Computed values

When CoAsO4 in Imma, #74 is calculated with hybrid DFT (HSE06), the heat of formation is -1.2 eV per atom.
When ordered Pt3Al0.5In0.5 in Fm-3m, #225 is calculated with DFT (PBEsol), the atomic volume is 15 Å^3/atom.
We ran DFT (PBEsol) on the point defect Va_Li[0] in lithium manganese fluoride Li2MnF5 in C2/c, #15 (supercell of 32 atoms) and found that its total magnetic moment per cell is 1 μ_B and its maximum atom-resolved spin moment is 3.272 μ_B.
We ran DFT (r2SCAN) on the point defect Al_La[0] in intermetallic La2CuZn4Al3 in P-4m2, #115 (supercell size: 30 atoms, reference: pure elements) and found that its defect formation enthalpy ΔH_f is 3.5 eV.
When the point defect Si_W in tetragonal tungsten trioxide in P4/nmm, #129 (1 in every 8 substituted) is calculated with optB86b-vdW (remark: doubtful: the moment doesn't fit the electron count, so bands are partly filled on this k-mesh), the total magnetic moment per cell is 1.777 μ_B and the maximum atom-resolved spin moment is 0.862 μ_B.
We ran DFT (r2SCAN) on a (110)-oriented surface of ordered Hg0.5Zn0.5Se in I-42d, #122 (10.4 Å slab) and found that its surface energy per unit area is 0.3 J/m2.
When TiNbMo2Al12 in I4/mmm is calculated with mBEEF, the DOS near E_F (about ±0.4 eV) is 0.347 states/eV per atom.
When a (110)-oriented surface of intermetallic Hf2PdCu in P4/mmm, #123 (4.6 Å slab) is calculated with HISS, the workfunction is 4.1 eV.
When a neutral Sn vacancy (6-fold site) in Pd2AuSn4 in R-3m (28-atom cell, from the pure elements) is calculated with DFT (r2SCAN), the defect formation enthalpy ΔH_f is 1.4 eV.
When the point defect Rb_Ba (site 2 of 2) in barium titanate in C2221, #20 (1 in every 6 substituted) is calculated with r²SCAN+D3(BJ)-ATM, the total magnetic moment per cell is 1 μ_B and the maximum atom-resolved spin moment is 0.478 μ_B.
When a (010)-oriented surface of intermetallic Ru2AgCu3 in Amm2, #38 (6.3 Å slab) is calculated with HISS, the calculated bandgap energy is 0.0 eV.
We ran DFT (PBEsol) on intermetallic LuIrAl in P-62m, #189 and found that its DOS near E_F (about ±0.2 eV) is 0.602 states/eV per atom.